Formula, Space group, Case, Method, Remark, Result
(101) surface of α-cristobalite SiO2 with 4.9 Q³ silanols/nm², -, "band of the bend of OH bonded to Si (mixed with the motion of the slab's own bonds; Si-O stretch of OH bonded to Si; the lower in wavenumber of 2 such; 2 modes per cell) at the reacting site before the step O-HfCl3* + O → O-HfOCl2* + Cl (earlier: HfCl4 binds at O-H and loses Cl as HCl), 1.6 nm² cell", r2SCAN+rVV10, "less sure, as it couples to atoms that were held", share of the assigned vibration in the band 63 %
Si on Hf's site near the interface of monoclinic HfO2(001) on amorphous SiO2, -, "0.4 Å into the monoclinic HfO2 from interface 2, at a site bonded to 7 O", HSE06, one site in one model; a metastable level; includes a wider rearrangement of the stack; this method missed its lab check, defect level (0/-1) above EV of a-SiO2 6.08 eV; (0/-1) charge transition level below the CBM of amorphous SiO2 1.39 eV
homogeneous gas reaction in which TiI4 and Ga(CH3)3 swap ligands to yield Ti(CH3)I3 and Ga(CH3)2I, -, -, ωB97M-V//ωB97X-D3(BJ), not checked against measurements, singlet TS enthalpy at 298 K with respect to the isolated reactants (step 2 of 2) 6.5 kJ/mol
adsorbate-free m-ZrO2(-111), -, "reaction Zr* + CH3SH(g) → Zr(SCH3)* + H* (on O) at a top Zr atom (originally bonded to 6 O), 1.33 nm² cell", ωB97M-V//r2SCAN+rVV10, not checked against measurements, reaction energy for uptake of the ligand -1.85 eV
sapphire (aluminium oxide), -, "Y-on-Al substitution neighboring a C-on-Al substitution, charge +2, spin 1/2, about C1 symmetry, nucleus: Al with 6 O at 1.81 to 2.01 Å, 2.01 Å from the atom with the most spin", HSE06, the isotropic part lacks core polarization, smallest-magnitude principal component of A(²⁷Al) -9.86 MHz; intermediate-magnitude principal value of the ²⁷Al hyperfine tensor -12.0 MHz; principal ²⁷Al hyperfine coupling of largest magnitude -12.5 MHz
hafnium dioxide, "Pca2_1, No. 29", "Y-on-Hf substitution neighboring a Sr-on-Hf substitution, charge 0, spin 1/2, about C1 symmetry, nucleus: Hf with 7 O at 2.06 to 2.27 Å, 2.1 Å from the atom with the most spin", HSE06, "a lower, rearranged state exists; the electron may be partly the host's own; the isotropic part lacks core polarization", isotropic hyperfine coupling constant of ¹⁷⁷Hf -19.5 MHz; dipolar ¹⁷⁷Hf hyperfine coupling constant T (A∥ = a_iso + 2T) -0.70 MHz
amorphous indium gallium zinc oxide with an atomic ratio of In:Ga:Zn = 3:1:2, -, "In atom (with a share of the trapped electrons; neighbours O at 2.09, 2.14 and 2.19 Å; nearest metal Ga at 3.04 Å; 4.76 Å from the defect) at an O vacancy holding one H (charge -1; as H on metal; the missing O was bonded to 1 In and 2 Zn; nearest metals Zn at 1.8 Å, Zn at 2.0 Å, In at 2.1 Å, In at 3.3 Å and Ga at 3.4 Å)", r2SCAN, "a learned potential made the glass; it may ionize in a larger cell; metals trap two of the electrons, and in HSE06 such forms are almost never as stable as charge +1", increase in s-electron count within the atomic sphere relative to the same atom without the defect 0.17
single In adatom at a close-packed step on the Rh(100) surface, -, -, PBEsol, the same calculation in r2SCAN+rVV10 missed its lab check on metal adatoms, E_ads(step foot) relative to the gas-phase atom (negative = exothermic) -4.693 eV
TiRu, "Pm-3m, No. 221", "vacancy-mediated Zn diffusion, on Ru's site, paired with a vacancy of Ru, rich limits set by the pure elements or spontaneous vacancies, ignoring other compounds", RPBE on r2SCAN geometries, the same calculation in r2SCAN missed its lab check; an upper bound; diffusion in real samples may be far faster, "activation energy of diffusion with equilibrium vacancies, Ru-rich 6.32 eV; activation energy of diffusion with equilibrium vacancies, Ti-rich 4.84 eV"
atomic N adsorbed on bare monoclinic WO3(001), -, coverage 0.92 per nm², r2SCAN+rVV10, "at best metastable, as a reacted form is lower in r2SCAN+rVV10", Bader net charge on the adsorbed molecule or its fragments -0.11 e; shift in the local vacuum level above the surface upon adsorption 0.04 eV; size of the Hirshfeld-partitioned spin moment on the adsorbed species 0.47 μB
the reaction SiH3CH3* → SiH2CH3* + H* on Si-terminated IrSi(011) (axes b < a < c) precovered with 4.4 PF3 per nm², -, 1.57 nm² cell, harmonic transition-state theory on rev-vdW-DF2, this method missed its lab check on clean surfaces' barriers; any barrier to entering the layer is left out, "log₁₀ of the reaction probability per gas-surface collision at 300 °C, without blocking by the layer -3.8"
free-standing (100) slab of polar orthorhombic (Pca21) HfO2 with 6 cation layers, -, "polar axis c, 1×2 cell, bare, doped with 2 Lu for Hf and 1 O vacancy per 51 Å² cell, dopants in the outermost cation layer", r2SCAN on r2SCAN+rVV10 geometries, the same calculation in r2SCAN+rVV10 missed its lab check; the doped film is only metastable; the doped film is only metastable with the dopants in the middle; includes a rearrangement of a face with the dopants in the middle, "segregation energy of Lu from the film's middle, negative if favorable -0.405 eV per Lu"